crystal; space group; method; result
orthorhombic AlHf3N; #63; r2SCAN meta-GGA; surface formation energy of the most favourable termination of the easiest face at the N-rich extreme 1.95 J m-2
triclinic Cd8Be8Ge16SbP31; #1; r²SCANh; formation energy -0.21 eV atom⁻¹
orthorhombic Bi10Sr11; #71; r²SCAN+rVV10; mean atomic volume 36.0 A^3/atom
cubic TaAg3S4; #215; r2SCAN meta-GGA; "density 4.67 g/cm3; formation energy with respect to competing phases -20 meV atom⁻¹; cohesive energy per atom 4.12 eV atom⁻¹"